First-principles data

Formula  Space group  System  experiment  Functional  Remark  Result
AgAl4Cu3Ti4  Amm2  -  -  SCAN+rVV10  -  density of states within about 0.4 eV of the Fermi energy 0.531 states/eV per atom; degree of spin polarisation around EF 0.21 %; maximum atom-resolved spin moment 1.072 μB
MnTe2  P-3m1  two-dimensional crystal, 1 layer  -  HSE06  doubtful: it includes the strain energy of another functional's geometry  formation energy per atom -0.29 eV atom⁻¹
In3Al2As4Sb  Imm2  (010) surface, 8.5 Å film  -  HLE16  -  electron affinity 4.69 eV
Ga2Ni2Sr (100) surface  P4/nmm  8.4 Å film  -  OFR2  doubtful: it includes the strain energy of another functional's geometry  surface energy 1.11 J/m^2
Mn6Mo2Si3W  C2/m  -  -  PET-OMat-S (machine-learned potential)  -  polycrystalline transverse sound velocity 3.642 km/s; θD from elastic constants 527.0 K
GaIr2Mg2  P4/mbm  V_Mg⁰, 40-atom cell, from the pure elements  -  vdW-DF-C09  doubtful: it includes the strain energy of another functional's geometry  defect formation enthalpy ΔHf 2.77 eV
Ba2LaRuO6  R-3  Na substituting for Ba, 1 in 6  -  r²SCAN  not the ground state  net spin magnetisation per cell 8 μB; maximum atom-resolved spin moment 1.733 μB
CoGa2 (100) surface  I4/mmm  7.9 Å film  -  r²SCAN  -  surface energy 1.44 J/m^2
Ag4CuLi  Amm2  -  -  GGA-PBEsol  -  density of states within about 0.4 eV of the Fermi energy 0.291 states/eV per atom
Co3CuNi4  P2/m  -  -  r²SCAN  -  density of states within about 0.4 eV of the Fermi energy 0.924 states/eV per atom; degree of spin polarisation around EF -70.19 %; maximum atom-resolved spin moment 1.929 μB
KCuSe  P63/mmc  (11-20) surface, 6.2 Å film  -  PET-OMAD-S (machine-learned potential)  -  surface energy 0.39 J/m^2
Sb4S2SeTe3  Cm  sheet, 1 layer  -  PBEsol+D3(BJ)  -  theoretical band gap 0.81 eV
ScAg2GaS4  I-4  Pb substituting for Ga, 1 in 5  -  r²SCAN  -  net spin magnetisation per cell 1 μB; maximum atom-resolved spin moment 0.133 μB
AgLaMgY (110) surface  P4mm  5.3 Å film  -  MS-PBEl  doubtful: it includes the strain energy of another functional's geometry  surface energy 0.90 J/m^2
Sc3HfCu2  P4/mmm  (110) surface, 6.8 Å film  -  HSE06  -  workfunction 3.33 eV
InGaAlP3  P21  neutral P vacancy (next to 1 Al, 2 Ga and 1 In), 24-atom cell  -  HSE06  doubtful: a hybrid seldom loses a moment, so this one has probably kept a false state from its start  theoretical width of the largest electronic gap close to EF 1.235 eV; theoretical E_gap (HOMO-LUMO) 0.000 eV; net spin magnetisation per cell 0.000 μB; maximum atom-resolved spin moment 0.000 μB
4H-S2Sn  -  As_Sn, 1 in 8  -  r²SCAN+rVV10  doubtful  net spin magnetisation per cell 0.125 μB; maximum atom-resolved spin moment 0.016 μB
ordered Sn0.2Ge0.8S0.2Se0.8  R3m  -  -  GGA-PBEsol  -  volume 22.3 A^3/atom
MnNi2 (001) surface  I41/amd  16.2 Å film  -  GGA-PBEsol  -  theoretical band gap 0.00 eV
NNbO2Sr  I4cm  -  -  SevenNet-0 (machine-learned potential)  -  formation energy per atom -2.22 eV atom⁻¹
BaIrIn4  Pmma  -  -  r²SCAN  -  density of states within about 0.4 eV of the Fermi energy 0.326 states/eV per atom
K2MgSnTe4  I-42m  V_Mg⁰, 32-atom cell  -  LDA  -  maximum atom-resolved spin moment 0.000 μB
TiIn2  Cmmm  -  -  LDA  -  theoretical band gap 0.00 eV
GePt8 (001) surface  I4/mmm  7.9 Å film  -  SCAN+rVV10  doubtful: it includes the strain energy of another functional's geometry  surface energy 2.14 J/m^2
O2Sn (001) surface  Fd-3m  4.5 Å film  O2Sn (P42/mnm): band gap = 3.6 eV (n-type)  LDA  -  theoretical lowest direct bandgap 1.312 eV
Br4Cl2MnTl2 (101) surface  I4/mmm  17.1 Å film  -  PBEsol+DMFT  -  largest screened d-shell local moment in the paramagnetic phase 3.336 μB; maximum equal-time d-shell moment 3.542 μB
Ag2BeS4Sn (100) surface  I-4  5.6 Å film  -  HISS  -  electron affinity 3.26 eV
Cl6MnNa2Pb  R3  S_Cl (site 1 of 2), 1 in 24  -  r²SCAN+rVV10  -  net spin magnetisation per cell 19 μB; maximum atom-resolved spin moment 4.560 μB
AgSn2Bi  P21/m  -  -  r²SCAN  doubtful: it includes the strain energy of another functional's geometry  formation energy per atom 0.17 eV atom⁻¹
AgInTi (11-20) surface  P63/mmc  9.3 Å film  -  MVS  -  workfunction 4.43 eV
Se8Sn3Zr  P2/m  -  -  HISS  -  theoretical band gap 1.08 eV
ordered KAlSe0.5S1.5  P1  -  -  PET-OMat-S (machine-learned potential)  -  GH 8.26 GPa; polycrystalline Young's modulus (Hill) 20.92 GPa; ω_max(Γ) of the simulation cell 493.5 cm-1; mixing enthalpy with respect to C2/c KAlS2 and C2/c KAlSe2 1.460 meV per atom; Poisson's ratio from the Hill-averaged bulk and shear moduli 0.267; polycrystalline longitudinal sound velocity 3.428 km/s